First-principles data

aqueous equilibrium [TeO(OH)2(H2O)] + Cl⁻ + H2O + H⁺ ⇌ [TeCl(OH)3(H2O)2]
functional: ωB97M-V/C-PCM//B3LYP-D4 with no outer waters and a literature proton hydration energy
remark: not checked against measurements, and ωB97M-V/SMD's mean absolute error on binding constants is 8.1 log units
log_10 K (25 °C): 5.5

a-Ga₂O₃, Ga atom (bonded to 4 O at 1.85 to 1.91 Å), sample 4, generated by quenching, no defect introduced
functional: r2SCAN with semicore states
remark: such values missed their lab check; a learned potential made the glass
gallium-71 quadrupolar coupling C_Q: -10.3 MHz